Simulation summary

formula  symmetry  case  functional  remark  result
thermal ALD of Mo on Mo(321) from Mo((CH3)3CN)2(N(CH3)2)2, then Al(CH3)3  -  doses: 10 Pa for 2 s then 100 Pa for 10 s, with 5 s purges  a mean-field microkinetic model on optB88-vdW//rev-vdW-DF2 (worse than guessing on published processes)  this model missed its lab check; every site acts as a step edge in the model; the model has no sink for the precursor's carbon, so any that stays limits growth; saturation is unsure, as dense layers rebuild the surface; no growth of Mo, with solid C favoured; that may be false, as this functional puts deposition too far uphill; not yet steady  net Mo growth per cycle (200 °C) 0.00 atoms/nm²; net Mo growth per cycle (400 °C) 0.00 atoms/nm²
gaseous HfCl4(PMe3)  -  -  PBE0-D3(BJ)  -  Hf-Cl distance (centre to ligand) 2.346 Å; Hf-P distance (centre to ligand) 2.771 Å; intrinsic atomic orbital charge on the central Hf 1.14 e; Bader charge on the central Hf 2.42 e
aluminum nitride AlN  -  Sr at the Al position (Sr_Al), lowest-energy structure taken separately for each charge  hybrid DFT (HSE06)  not checked against measurements  transition level above valence band (+1/0) 0.71 eV; pressure coefficient of the transition level's height above the valence band (+1/0) -1 meV/GPa; pressure coefficient of the transition level's depth below the conduction band (+1/0) 45 meV/GPa
gaseous Ti(N(CH3)2)I3  -  -  ωB97X-D3(BJ)  -  dipole moment 4.19 D
interstitial H near the interface of amorphous HfO2 on amorphous InGa3Zn2O8  -  6.0 Å into the amorphous HfO2 from interface 2, bonded to 1 O at charge +1, bonded to 2 Hf at charge -1  TASK  one site in one model; not converged with the cell's size; the same calculation in HSE06 missed its lab check  effective correlation energy U (charge 0) -4.20 eV
bare RuAl(110)  -  N atom (bonded to 2 C and Si, and to Ru of the surface) of intact adsorbed SiH3(NMe2), coverage 1.00 per nm²  RPBE ΔSCF on r²SCAN+rVV10 geometries  not checked against measurements; at best metastable, as a reacted form is lower  core-level N 1s binding-energy shift (relative to N bonded to 2 C and Si in gaseous SiH3(NMe2), after adding the adsorbate-free surface's work function) -0.17 eV
a-InGaZnO (In:Ga:Zn = 1:2:1)  -  Ga atom (bonded to 5 O at 1.83 to 2.14 Å), defect-free quenched configuration #3  DFT (r2SCAN)  such values missed their lab check; a learned potential made the glass  quadrupole coupling C_Q of ⁷¹Ga -25.4 MHz; field-gradient asymmetry η 0.62
the gas-phase dissociation SnCl3(NEtMe)⁻ → SnCl2(NEtMe)⁻ + Cl  -  -  ωB97M-V//ωB97X-D3(BJ)  not checked against measurements  dissociation energy at 0 K 2.16 eV
non-crystalline In-Zn oxide of metal composition In:Zn = 5:1  -  In atom (bonded to 6 O; 3.89 Å from the defect) at an O vacancy holding two H (charge 0; as two H on metals; the missing O was bonded to 4 In and 1 Zn; nearest metals Zn at 1.7 Å, In at 2.4 Å, In at 2.6 Å, In at 2.7 Å and In at 2.7 Å)  LAK on r²SCAN geometries  such values missed their lab check, which had only other elements; a learned potential made the glass  quadrupole coupling C_Q of ¹¹⁵In 202 MHz
rutile-type TiO2 with 1 substitutional Ga on the Ti sublattice and 1 interstitial Li per 8-formula-unit cell  -  lowest arrangement found, stress-free, space group P-1, the ideal rutile cell's axes a ≤ b, single domain at 0 K and fixed strain  r²SCAN+rVV10 with PBEsol's Born charges and ε∞  this method missed its lab check; undoped rutile TiO2 comes out much too soft  permittivity between fields of ±1 MV/cm (along b) 134; polarization induced by 1 MV/cm (along b) 11.75 μC/cm²; energy density stored at 1 MV/cm (along b) 5.10 J/cm³
amorphous Si3N4 with NH2 and NH surface densities of 4.3 and 4.3 nm⁻², respectively  -  surface N atom (bonded to 3 H and Si; donating an H bond to F, donating 2 H bonds to N; 0.9 Å below the adsorbate-free surface's top heavy atom) beside reacted MoF6 (split into F5Mo (on N) and F (on Si)), adsorbed at an areal density of 0.86/nm²  r²SCAN+rVV10  one small patch, and a learned potential made the glass; the surface is metastable, as it has a lower form; other products may be lower  shortest bond length N-H 1.02 Å; longest bond length N-H 1.06 Å; bond length N-Si 1.83 Å; shortest hydrogen-bond length from H to its acceptor (donated to N) 1.78 Å; hydrogen-bond length from H to its acceptor (donated to F) 1.72 Å
antipolar orthorhombic (Pbca) ZrO2 doped with 3.12 cat.% Ba, charge-compensated by oxygen vacancies on 1.56% of the O sites  -  on a (001) polar-phase template at +3% epitaxial strain, in its own energetically favored orientation, one Zr31BaO63 quasirandom configuration  r²SCAN+rVV10  -  mean Bader charge of Ba 1.55 e; mean Bader charge of Zr 2.68 e; mean Bader charge of O -1.34 e
monoclinic HfO2  #14  Si at the Hf position (Si_Hf), charge -1, spin 1/2, about C1 symmetry, nucleus: Si with 3 O at 1.67 to 1.70 Å, part of the defect and with the most spin  DD-PBE0 on HSE06 geometries  the isotropic part lacks core polarization  isotropic ²⁹Si hyperfine coupling a -1742 MHz; axial ²⁹Si hyperfine coupling b (A∥ = a + 2b) -59.9 MHz
AsH3⁺ + WOCl4 + 2e⁻ fragmentation channel of gas-phase WOCl4(AsH3) under electron impact  -  -  B2GP-PLYP-D3(BJ)//ωB97X-D3(BJ)  not checked against measurements  thermochemical threshold energy at 0 K 10.17 eV
Ca-substituted polar orthorhombic HfO2 with Ca on 3.12% of cation sites and 1.56% of the O sites vacant to compensate it  -  on a (001) polar-phase template at +2% epitaxial strain, in its own energetically favored orientation, one Hf31CaO63 quasirandom configuration  HSE06 on r²SCAN+rVV10 geometries  not checked against measurements  calculated band gap (counting any defect levels) 5.25 eV
gaseous WCl3(NH2)  -  name: amidotrichlorotungsten  ωB97X-D3(BJ)  -  highest Hirshfeld spin population on one Cl atom 0.17; Hirshfeld spin population on the amido ligand 0.08
substrate-free Hf0.5Zr0.5O2 film 5 cation layers thick, cut parallel to the (101) plane of the tetragonal P42/nmc crystal  -  indexing cell 3.6 × 3.6 × 5.2 Å, alternate-plane Hf/Zr order, adsorbate per face: 1 O as peroxide per 45 Å²  r²SCAN on r²SCAN+rVV10 geometries  not checked against measurements  surface energy (mean of both faces, relative to the crystal and free O2 at 0 K) 1.26 J/m²; energy relative to the bulk monoclinic (P21/c) phase and free O2 at 0 K 468.5 meV per cation; energy of the crystal that it was cut from relative to the bulk monoclinic (P21/c) phase 114.1 meV per cation; energy change from the bare film (per O added as a peroxide, taking up O2, negative if favorable) -0.046 eV; magnitude of the difference between its faces' vacuum levels 0.01 eV
a-InGaZnO4 (low density, 5.24 g/cc)  -  O atom (neighbours Zn at 2.08 Å (which has 4 O), In at 2.16 Å (5 O), In at 2.17 Å (3 O), In at 2.28 Å (6 O); 3.81 Å from the defect) at an O vacancy holding one H (charge -1; as H on metal; the missing O was bonded to 2 In, 1 Ga and 1 Zn; nearest metals Zn at 1.8 Å, Ga at 1.9 Å, In at 2.0 Å, In at 2.6 Å and In at 3.8 Å)  HSE06 on r²SCAN geometries  such values missed their lab check; a learned potential made the glass; it may ionize in a larger cell; metals trap two of the electrons, and in HSE06 such forms are almost never as stable as charge +1  quadrupole coupling C_Q of ¹⁷O -2.69 MHz; field-gradient asymmetry η 0.88
a regular C-C bond near the interface of SiO2 on the polar faces of 4H-SiC (model 4)  -  1.1 Å into the 4H-SiC from interface 1, the Si face, (0001), of 4H-SiC against SiO2, total charge 0, reaction: C-C + H2O → C-OH + H-C  r²SCAN + transition-state theory with a kT/h prefactor  one path at one site in one model; not checked against measurements  log10 of the zero-point-corrected forward rate per second (at 125 °C) -29.0; log10 of the zero-point-corrected forward rate per second (at 400 °C) -11.6; log10 of the zero-point-corrected reverse rate per second (at 125 °C) -8.3; log10 of the zero-point-corrected reverse rate per second (at 400 °C) 0.6
a-InGaZnO (In:Ga:Zn = 2:3:1)  -  In atom (bonded to 6 O at 2.09 to 2.26 Å), defect-free quenched configuration #2  LAK on r²SCAN geometries  such values missed their lab check, which had only other elements; a learned potential made the glass  quadrupole coupling C_Q of ¹¹⁵In -51 MHz
gas-phase dissociative electron attachment e⁻ + Ru(EtCp)Me → Ru(EtCp) + CH3⁻  -  -  PBE0-D3(BJ)//ωB97X-D3(BJ)  not checked against measurements  thermochemical threshold energy at 0 K 3.01 eV
gaseous InOI  -  name: iodooxoindium  ωB97M-V//ωB97X-D3(BJ)  -  In 5s share of the extra electron's orbital in the relaxed anion 42 %; I 5p share of the extra electron's orbital in the relaxed anion 26 %; In 5p share of the extra electron's orbital in the relaxed anion 17 %; O 2p share of the extra electron's orbital in the relaxed anion 10 %; share of the extra electron's orbital in the relaxed anion that lies outside the free atoms' occupied shells 6 %; root-mean-square radius of the extra electron's orbital in the relaxed anion 2.3 Å
Cu2O(100) with 5.6 bridging OH per nm² (a model of copper's native oxide)  -  bis(ethylcyclopentadienyl)ruthenium adsorbed on a full inhibitor layer of bis(dimethylamino)dimethylsilane (bound by SiMe2(NMe2)2 + H* → SiC4H12N* + C2H7N; 1.4 per nm²), less one molecule per cell,, 1.43 nm² cell  transition-state theory on optB88-vdW//r²SCAN+rVV10  not checked against measurements; with estimated vibrations  Arrhenius activation energy of molecular desorption (250 °C) 1.32 eV; log10 of the rate constant of molecular desorption in s⁻¹ (150 °C) 2.4; log10 of the rate constant of molecular desorption in s⁻¹ (250 °C) 5.5; log10 of the rate constant of molecular desorption in s⁻¹ (350 °C) 7.5
aqueous half-reaction [RuO2(H2O)4]²⁺ + 2 H⁺ + 2 e⁻ ⇌ [RuO(H2O)5]²⁺  -  -  PBE0-D3(BJ)/SMD//B3LYP-D4 with no outer waters  the same calculation in ωB97M-V/SMD missed its lab check; the method's mean absolute error on like measurements is 0.38 V  standard reduction potential vs SHE 1.51 V